Computed values

At the PBEsol level, SrPbF4 (R-3m) shows a static relative permittivity of 16.0.
At the optB88-vdW level, NbSi<sub>3</sub>C<sub>4</sub> (P3m1) (remark: doubtful: it includes the strain energy of another functional's geometry) shows an E<sub>f</sub> of -0.09 eV atom⁻¹.
According to r2SCAN, Ti3TaNb2W3Al3 (Imm2) (+2% biaxial strain in the (001) plane, other dimensions held) (remark: without LO-TO splitting) has a maximum zone-center phonon frequency (no LO-TO splitting) of 326 cm^-1.
According to LAK, GaAlBP<sub>3</sub> (Imm2) has a calculated E<sub>gap</sub> of 1.39 eV.
At the PBEsol level, Nb<sub>8</sub>Ni<sub>3</sub>Ru (C2/m) (-1% biaxial strain in the (001) plane) shows a lowest optical-branch frequency at the BZ center (negative for an imaginary mode) of 87.17 cm^-1.
According to MS1, Sr<sub>4</sub>N<sub>2</sub>HBr (R-3m) has an electron effective mass of 0.82 m₀.
At the PBEsol level, Cu2Au2Ag (C2/c) (+0.75% biaxial strain in the (001) plane) (remark: without LO-TO splitting) shows a maximum zone-center phonon frequency (no LO-TO splitting) of 213 cm^-1.
According to r2SCAN-L, Ta<sub>3</sub>Sn (Pm-3n) has an electronic DOS in a window of about ±0.2 eV centered on the Fermi energy of 1.175 states/eV per atom.